{"compound": "Li5NBr2", "space_group": "#71", "method": "MACE-MPA-0 (machine-learned potential)", "V/N [A^3/atom]": 17}
{"compound": "CaCoF5", "space_group": "C2/m", "system": "-1% biaxial strain in the (001) plane", "method": "MACE-MPA-0 (machine-learned potential)", "V/N [A^3/atom]": 15}
{"compound": "C6H6N2O2Te", "space_group": "#2", "method": "rVV10", "V/N [A^3/atom]": 11}
{"compound": "Cr2Hf2C3", "space_group": "R3m", "method": "SG4", "V/N [A^3/atom]": 11}
{"compound": "WNi5Al4", "space_group": "#123", "system": "ε_biax = -3% in the (001) plane", "method": "DFT (PBEsol)", "V/N [A^3/atom]": 12}
{"compound": "Rh3Zn2Sb", "space_group": "#164", "system": "uniaxial strain ∥ [11-20]: -1.6%", "method": "PET-MAD-S 1.6 (machine-learned potential)", "V/N [A^3/atom]": 14}
{"compound": "BaMgAu2As2", "space_group": "#164", "method": "DFT (PBEsol)", "V/N [A^3/atom]": 22}
{"compound": "RuF2Br2", "space_group": "Cmmm", "method": "optB88-vdW", "remark": "not the ground state", "V/N [A^3/atom]": 19}